Calculated properties

GaLaF<sub>6</sub> (Fm-3m)
functional: r²SCAN
volume: 18.8 Å^3/atom

AuAcSi (P6<sub>3</sub>/mmc)
functional: r²SCAN
volume: 25.2 Å^3/atom

Y<sub>2</sub>CTe (P6<sub>3</sub>/mmc)
functional: r²SCAN
volume: 22.4 Å^3/atom

Bi<sub>6</sub>Ca<sub>5</sub>Sr (P2/m)
functional: r2SCAN+rVV10
volume: 31.1 Å^3/atom

Co<sub>6</sub>Zr<sub>3</sub>Ge<sub>2</sub> (Im-3m)
functional: r²SCAN
volume: 14.4 Å^3/atom

RhNiScSi<sub>3</sub> (I4/mmm)
functional: r²SCAN
volume: 14.8 Å^3/atom

VCs<sub>2</sub>I<sub>5</sub>Cl (Cm)
functional: r2SCAN+U+rVV10
volume: 39.0 Å^3/atom

AuPd<sub>4</sub>Nb (C2/m)
functional: r²SCAN
volume: 15.6 Å^3/atom

TlSrLaCuO5 (P4mm)
functional: r²SCAN
volume: 14.0 Å^3/atom

IrZr<sub>6</sub>Se<sub>2</sub> (P-62m)
functional: r²SCAN
volume: 20.0 Å^3/atom

MoW<sub>6</sub>V<sub>5</sub> (Immm)
functional: r²SCAN
volume: 14.6 Å^3/atom

Zr<sub>13</sub>Mg<sub>3</sub> (Amm2)
functional: r²SCAN
volume: 23.1 Å^3/atom

Ti6VIr5 (Cmmm)
functional: r²SCAN
volume: 14.7 Å^3/atom

AuCu<sub>4</sub>Sc<sub>5</sub> (P4/mmm)
functional: r²SCAN
volume: 17.4 Å^3/atom

IrAgTe<sub>2</sub> (R-3m)
functional: r2SCAN+rVV10
volume: 27.2 Å^3/atom

AlK<sub>5</sub>Ge<sub>8</sub> (R-3m)
functional: r²SCAN
volume: 29.4 Å^3/atom

TiAlB4 (Immm)
functional: r²SCAN
volume: 8.5 Å^3/atom

Pt<sub>9</sub>MnLa<sub>2</sub> (P4/mmm)
functional: r²SCAN
volume: 17.5 Å^3/atom

U<sub>3</sub>CuCs<sub>2</sub>O<sub>12</sub> (R-3m)
functional: r²SCAN
volume: 17.4 Å^3/atom

SnZrO<sub>4</sub> (I4<sub>1</sub>/a)
functional: r²SCAN
volume: 11.5 Å^3/atom

SnGa<sub>2</sub>Mg<sub>3</sub> (P4/mmm)
functional: r²SCAN
volume: 20.2 Å^3/atom

Ti2NiPd6 (Fmmm)
functional: r²SCAN
volume: 14.5 Å^3/atom

In<sub>2</sub>ScRbCl<sub>6</sub> (R-3)
functional: r2SCAN+rVV10
volume: 30.5 Å^3/atom

CsLiNd2S4 (Cmcm)
functional: r2SCAN+rVV10
volume: 26.5 Å^3/atom